Calculated properties

Hf6IrSn [R-3]
functional: DFT (r2SCAN)
enthalpy of formation: -0.4 eV per atom

Al₄Sb₃As [P-43m]
functional: GW (G₀W₀@r2SCAN)
calculated electronic band gap: 1.7 eV

CH₃Cl [Cmc2₁]
functional: r2SCAN+rVV10
VB1–VB2 splitting: 0.00 eV

MgV₃O₉ [C2/c]
functional: DFT (r2SCAN)
electric field gradient Vzz at Mg: -0.50 ×10²¹ V/m²
EFG asymmetry parameter η at the Mg site: 0.82
absolute value of the nuclear quadrupole coupling constant of magnesium: 2.40 MHz
highest ν_NQR(Mg): 0.653 MHz

Nb6GaSn [Pm-3]
functional: DFT (r2SCAN)
absolute value of the spin moment μS at the Nb site (SOC included): 0.15 μB
total spin moment (SOC included): 1.73 μB per formula unit

Rb2USb3O12 [R-3m]
functional: DFT (r2SCAN)
occupation n_4p per Rb atom: 6.0
centre of gravity of the occupied Rb 4p states with respect to the Fermi energy: -8.80 eV
occupation n_6d per U atom: 1.7
centre of gravity of the occupied U 6d states with respect to the Fermi energy: -3.36 eV
occupation n_5f per U atom: 2.5
centre of gravity of the occupied U 5f states with respect to the Fermi energy: -1.99 eV

AcAg2Zn3 [P6/mmm]
functional: DFT (r2SCAN)
electric field gradient Vzz at Ac: 9.79 ×10²¹ V/m²
EFG asymmetry parameter η at the Ac site: 0.00
electric field gradient Vzz at Ag: -7.68 ×10²¹ V/m²
EFG asymmetry parameter η at the Ag site: 0.00
electric field gradient Vzz at Zn: -2.97 ×10²¹ V/m²
EFG asymmetry parameter η at the Zn site: 0.24

Ta₃RuN [Cmcm]
functional: DFT (r2SCAN)
⟨ε2^inter⟩ (800–2500 nm): 42

Sc₃Mo₄ [I4/mmm]
functional: DFT (r2SCAN)
L* value: 79
a* value: -1
b*: 0.00
C* (CIELAB color): 1

RbNaGeF6 [P312]
functional: DFT (r2SCAN)
enthalpy of formation: -2.9 eV per atom

CaAlTaO₅ [P2₁/c]
functional: DFT (r2SCAN)
occupation n_3p per Al atom: 0.7
Al 3p-band center vs. VBM (occupied states): -3.07 eV
occupation n_5d per Ta atom: 2.3
Ta 5d-band center vs. VBM (occupied states): -3.57 eV
occupation n_2p per O atom: 5.1
O 2p-band center vs. VBM (occupied states): -2.04 eV

Mg₄Ir₂GeSi [P-6m2], 193Ir Mössbauer parameters
functional: DFT (r2SCAN)
average Mössbauer isomer shift (IS) referenced to iridium metal: 0.52 mm/s